Simulation summary

With r²SCAN, we obtain for an In atom (with a share of the trapped electrons; neighbours O at 2.04, 2.10 and 2.10 Å; nearest metal Zn at 2.79 Å; 1.73 Å from the defect) at an O vacancy (charge 0; the missing O was bonded to 2 In and 1 Ga; nearest metals In at 1.7 Å, Ga at 1.7 Å, In at 1.8 Å, Zn at 3.4 Å and In at 3.8 Å) in low-density non-crystalline InGaZnO₄ (mass density 4.75 g/cm³) (remark: not checked against measurements; a learned potential made the glass; with the core hole its sign may differ) an In 1s XPS binding energy shift (initial-state approximation) referenced to the mean of all In sites in the defect-free film of 0.34 eV and an initial-state chemical shift of the In 1s XPS binding energy from the same atom's defect-free value of 0.49 eV.